Simulation summary

YScSe2O6F2 [Pm] by HSE06+BSE → lowest direct exciton binding energy 1.260 eV, energy of the first bright exciton 4.085 eV, n(589 nm) with excitonic effects 1.917
orthorhombic Ga₆P₃As₂Sb [Pmm2] by LAK → calculated largest gap near EF 1.347 eV, calculated gap between the highest occupied and lowest unoccupied levels 1.347 eV
Ta2Mn [I4/mmm], (001) surface, 4.8 Å film by r²SCAN+SOC → workfunction 3.93 eV
tetragonal BaFeCoP₂ [I-4m2], neutral Ba monovacancy, 25-atom cell by PBEsol → electronic density of states near the Fermi level (within about 0.4 eV) 0.430 states/eV per atom
monoclinic In₂Ga₂Al₃As₇ [Cm], Al-site Mg (site 3 of 3), 1 in 9 by TM (remark: doubtful: it includes the strain energy of another functional's geometry) → energy of substitution 0.47 eV
KBiTe2 [R-3m] by HSE12 → calculated direct band gap 2.084 eV
CaAg8Zn4 [C2/m], neutral Zn vacancy, 26-atom cell by LDA → electronic density of states near the Fermi level (within about 0.4 eV) 0.327 states/eV per atom
cubic MnRuCoGa [F-43m] by r2SCAN → calculated bandgap 0.00 eV